## reaction Ru(CH2CHCH2)2(cod)* → Ru(CH2CHCH2)(CH2CCH2)(cod)* + H* on Ru(0001), cod: 1,5-cyclooctadiene
harmonic transition-state theory on r²SCAN+rVV10//rev-vdW-DF2 results
remark: the same calculation in rev-vdW-DF2 missed its lab check on barriers; a bond is so stretched that an adsorbate may be little more than its pieces; it probably has a faster way to split
log10 of the backward rate constant in s⁻¹ (300 °C, per site at unit coverages): -11.4

## surface reaction SiBr2(CH3)2_ads → SiBr2CH3_ads + CH3_ads over Mo(110)
harmonic transition-state theory on RPBE//rev-vdW-DF2 results
remark: the path may rise further; only an estimate, as no saddle converged; further bonds break past the saddle
log10 of the backward rate constant in s⁻¹ (300 °C, per site at unit coverages): 12.5
log10 of the reaction probability per collision from the gas (300 °C): -8.2

## the reaction SiO* → O* + Si* on Si-terminated C54-TiSi2(111)
harmonic transition-state theory on rev-vdW-DF2 results
remark: this method missed its lab check on barriers; the surface itself rearranges
log10 of the backward rate constant in s⁻¹ (300 °C, per site at unit coverages): 9.5

## *AlHF → *AlH + *F over Ir(111)
harmonic transition-state theory on rev-vdW-DF2 results
remark: this method missed its lab check on barriers
log10 of the backward rate constant in s⁻¹ (300 °C, per site at unit coverages): 12.9

## *MoOBr4 → *MoBr4 + *O on t-MoSi2(112) (tetragonal phase, Si-terminated)
harmonic transition-state theory on RPBE//rev-vdW-DF2 results
remark: a lower path, on which other bonds change too, may exist; only an estimate, as no saddle converged
log10 of the backward rate constant in s⁻¹ (300 °C, per site at unit coverages): 6.0
log10 of the reaction probability per collision from the gas (300 °C): 0.0

## the reaction CH2NH* → CH2* + NH* on Si-terminated tetragonal WSi2(112)
harmonic transition-state theory on rev-vdW-DF2 results
remark: this method missed its lab check on barriers; the surface itself rearranges
log10 of the backward rate constant in s⁻¹ (300 °C, per site at unit coverages): -3.2

## the reaction Co(Cp)* → Co* + (Cp)* on Al/Co-terminated CoAl(110)
harmonic transition-state theory on rev-vdW-DF2 results
remark: this method missed its lab check on barriers; the program warned about an electronic state; a much lower path may exist; DFT didn't follow the whole path
log10 of the backward rate constant in s⁻¹ (300 °C, per site at unit coverages): 7.9

## the reaction TiI4* + AlH2* → AlH2I* + TiI3* on Al-terminated γ-TiAl(110)
harmonic transition-state theory on r²SCAN+rVV10//rev-vdW-DF2 results
remark: the same calculation in rev-vdW-DF2 missed its lab check on barriers; a bond is so stretched that an adsorbate may be little more than its pieces; the energy of spin polarization is rev-vdW-DF2's; the path may rise further; only an estimate, as no saddle converged; the slab's lower magnetic state isn't used
log10 of the backward rate constant in s⁻¹ (300 °C, per site at unit coverages): -4.4